Within r2SCAN meta-GGA, Al4Cr2Zr in No. 139 is found to have a reflectivity (450 nm) of 52 %, a reflectivity (550 nm) of 46 %, a reflectivity (633 nm) of 51 % and a reflectivity (650 nm) of 51 %.

Within r2SCAN meta-GGA, Ni3Sc2Si5 in No. 36 is found to have a reflectivity (450 nm) of 55 %, a reflectivity (550 nm) of 54 %, a reflectivity (633 nm) of 52 % and a reflectivity (650 nm) of 52 %.

Within r2SCAN meta-GGA, AlZr2Hf in No. 123 is found to have a reflectivity (450 nm) of 59 %, a reflectivity (550 nm) of 59 %, a reflectivity (633 nm) of 55 % and a reflectivity (650 nm) of 56 %.

Within r2SCAN+rVV10, Nb2CuTe4 in No. 156 is found to have a reflectivity (450 nm) of 38 %, a reflectivity (550 nm) of 43 %, a reflectivity (633 nm) of 42 % and a reflectivity (650 nm) of 41 %.

Within r2SCAN meta-GGA, In2Pd in No. 70 is found to have a reflectivity (450 nm) of 62 %, a reflectivity (550 nm) of 64 %, a reflectivity (633 nm) of 66 % and a reflectivity (650 nm) of 67 %.

AgY2O4 in No. 139 was studied in r2SCAN meta-GGA, where its reflectivity (450 nm) equals 8 %, its reflectivity (550 nm) equals 5 %, its reflectivity (633 nm) equals 35 % and its reflectivity (650 nm) equals 44 %.

Within r2SCAN meta-GGA, ScYGeSe in No. 160 is found to have a reflectivity (450 nm) of 36 %, a reflectivity (550 nm) of 36 %, a reflectivity (633 nm) of 41 % and a reflectivity (650 nm) of 42 %.

Within r2SCAN meta-GGA, AlMg6O8 in No. 225 is found to have a reflectivity (450 nm) of 2 %, a reflectivity (550 nm) of 1 %, a reflectivity (633 nm) of 2 % and a reflectivity (650 nm) of 2 %.

Within r2SCAN meta-GGA, SnAlV4 in No. 65 is found to have a reflectivity (450 nm) of 53 %, a reflectivity (550 nm) of 54 %, a reflectivity (633 nm) of 52 % and a reflectivity (650 nm) of 53 %.

Within r2SCAN+rVV10, Ge3Te4 in R-3m is found to have a reflectivity (450 nm) of 59 %, a reflectivity (550 nm) of 59 %, a reflectivity (633 nm) of 51 % and a reflectivity (650 nm) of 50 %.

CoNiAl2 in P4/mmm was studied in r2SCAN meta-GGA, where its reflectivity (450 nm) equals 39 %, its reflectivity (550 nm) equals 36 %, its reflectivity (633 nm) equals 44 % and its reflectivity (650 nm) equals 45 %.

Within r2SCAN meta-GGA, CaIrP in P213 is found to have a reflectivity (450 nm) of 51 %, a reflectivity (550 nm) of 54 %, a reflectivity (633 nm) of 46 % and a reflectivity (650 nm) of 46 %.